Simulation summary

PBEsol ΔSCF on HSE06 geometries predicts that an N atom (bonded to 2 Al at 1.80 to 1.81 Å and 1 Ga at 1.84 Å; 0.0 Å from the defect's centre; 0.9 Å into the Al0.25Ga0.75N from the interface at the N face (000-1) of Al0.25Ga0.75N) at an N dangling bond (backed by two Al and one Ga) (charge -1; 0.9 Å into the Al0.25Ga0.75N from the interface at the N face (000-1) of Al0.25Ga0.75N) in a stack of Si3N4/Al0.25Ga0.75N structure with polar interfaces (remark: atoms' shifts narrowly missed their lab check; one small model of the interface) has a core-level N 1s binding-energy shift (relative to the same atom without the defect) of -2.74 eV, an initial-state part of the N 1s shift (relative to the same atom without the defect) of -2.24 eV and a final-state (screening) part of the N 1s shift (relative to the same atom without the defect) of -0.50 eV.
r2SCAN gives a Zn atom (bonded to 4 O; 3.61 Å from the defect) at interstitial H (charge -1; as H on metal; nearest metals Zn at 1.8 Å, In at 1.9 Å, Zn at 2.3 Å, Zn at 2.9 Å and In at 3.5 Å) in amorphous In-Zn-O with In:Zn = 2:1 (remark: not checked against measurements; a learned potential made the glass; usually not the lowest form at this charge; without the cell's charged background, about 0.2 eV higher per unit of positive charge; with the core hole its sign may differ) an initial-state Zn 1s binding-energy shift (relative to its element's mean in the defect-free film) of -0.01 eV and an initial-state Zn 1s binding-energy shift (relative to the same atom without the defect) of 0.02 eV.
r2SCAN+rVV10 gives the band of the Ta-O stretch of OH bonded to Ta (mixed with the bend of OH bonded to Ta; the higher in wavenumber of 2 such; one mode per cell) at the reacting site before the step Ta-O-H* + HfCl4 → Ta-O-HfCl3* + HCl (earlier: TaCl5 binds at O-H and loses Cl as HCl, then H2O replaces the grafted group's Cl with OH, releasing HCl (four times)) on α-cristobalite SiO2(101) with 4.9 single silanols per nm² (1.6 nm² cell) a mean length of the stretching bonds of 1.880 Å, a Cartesian force constant between the bond's two atoms (along the bond) of 26.2 eV/Å² and a share of the named motion in the band of 70 %.
RPBE ΔSCF on r2SCAN+rVV10 geometries gives a C atom (bonded to 2 H, N and C; C-N 1.47 Å, C-C 1.52 Å; one of 2 alike) of intact adsorbed SiH2(NEt2)2 on bare NiSi(010), in the setting Pnma, whose b is the shortest axis (coverage 0.44 per nm²) (remark: not checked against measurements; the thin slab distorts; the surface is metastable, as it has a lower form; a charge-transfer final state, so the main line may lie higher) a core-level C 1s binding-energy shift (relative to C bonded to 2 H, N and C in gaseous SiH2(NEt2)2, after adding the adsorbate-free surface's work function) of -0.36 eV.
r2SCAN on HSE06 geometries gives vanadium at the Hf position in monoclinic hafnium oxide (charge -1, spin 1, about C1 symmetry, nucleus: O with 3 Hf at 2.12 to 2.18 Å and 1 V at 2.30 Å, 2.3 Å from the atom with the most spin) (remark: in a test radical the isotropic part was over 25% off the all-electron value) an isotropic ¹⁷O hyperfine coupling a of 0.98 MHz and an axial ¹⁷O hyperfine coupling b (A∥ = a + 2b) of 1.03 MHz.
RPBE//rev-vdW-DF2 gives the decomposition of surface-bound SiH3CH3 to surface-bound SiH2CH3 and H on Si-terminated PtSi(011) (b < a < c) bearing an F precoverage of 5.1 per nm² (1.58 nm² cell) (remark: it may split as it lands; the reactant is unbound in this method, so this means little) an activation barrier from the adsorbed reactant of 0.51 eV.
ωB97M-V/SMD//B3LYP-D4 predicts that the aqueous cleavage of the Si-O bond of Si(OH)2F-OH by F⁻ with NH4⁺ (3 further explicit waters, etchant at 1 mol/L, its parts already together, associative path) (remark: this method missed its lab check) has a Gibbs energy of the reactant complex relative to the separated reactants (25 °C) of 3.8 kJ/mol, a Gibbs energy of the first transition state relative to the separated reactants (Si-F forms, 25 °C) of 22.2 kJ/mol, a Gibbs energy of the first intermediate relative to the separated reactants (adduct, 25 °C) of -3.3 kJ/mol, a Gibbs energy of the third transition state relative to the separated reactants (Si-O breaks and H transfer, 25 °C) of 46.8 kJ/mol and a Gibbs energy of the product complex relative to the separated reactants (25 °C) of 14.6 kJ/mol.
ωB97M-V/C-PCM//B3LYP-D4 gives the aqueous cleavage of the Si-N bond of Si(CH3)(NH2)2-NHSiH3 (a cluster model of SiCN) by H3PO4 with H3O⁺ (3 further explicit waters, etchant at 1 mol/L, its parts already together, associative path) (remark: this method missed its lab check; the change with temperature is unreliable; probably overstates the barrier, as another protonated group would leave first; ωB97M-V's Si-N barriers are far below those from measured etch rates) a log10 of the Eyring rate per bond in s⁻¹ (80 °C, 1 mol/L of preassociated etchant) of 3.3 and a log10 of the Eyring rate per bond in s⁻¹ (160 °C, 1 mol/L of preassociated etchant) of 5.1.
DD-r2SCAN predicts that the Pt-In pair (PtSi–InSi) in diamond cubic silicon (in its lowest form at each charge) (remark: the spin is unsure) has a transition level above valence band (0/-1) of 0.72 eV, a pressure coefficient of the transition level's height above the valence band (0/-1) of -6 meV/GPa and a pressure coefficient of the transition level's depth below the conduction band (0/-1) of -11 meV/GPa.
harmonic transition-state theory on rev-vdW-DF2 gives the reaction Ir(C2H4)2(acac)* → Ir(C2H4)(acac)* + C2H4* on Ir(111) precovered with 7.4 Si per nm² (1.61 nm² cell, acac: acetylacetonate) (remark: this method missed its lab check on clean surfaces' barriers; the surface itself rearranges; may be too fast, as any rise to the separated fragments isn't counted) a log10 of the forward rate constant in s⁻¹ (200 °C) of 2.2, a log10 of the forward rate constant in s⁻¹ (300 °C) of 4.2, a log10 of the forward rate constant in s⁻¹ (400 °C) of 5.5 and a log10 of the reaction probability per collision from the gas (300 °C) of 0.0.
harmonic transition-state theory on rev-vdW-DF2 gives the decomposition of surface-bound HCOOH to surface-bound CHOH and O on Ru(0001) with 5.9 coadsorbed Cl atoms per nm² (1.02 nm² cell) (remark: this method missed its lab check on clean surfaces' barriers; an adsorbed state may be short-lived) a log10 of the backward rate constant in s⁻¹ (300 °C, per site at unit coverages) of 5.2.
PW6B95-D3(BJ)//ωB97X-D3(BJ) gives Ta(CH3)3Cl2 + N2H4 → Ta(NH2NH)(CH3)2Cl2 + CH4 (gas-phase protonolysis) (remark: the same calculation in ωB97M-V missed its lab check on transition metals' reaction enthalpies) a reaction enthalpy at 298 K of -161.9 kJ/mol.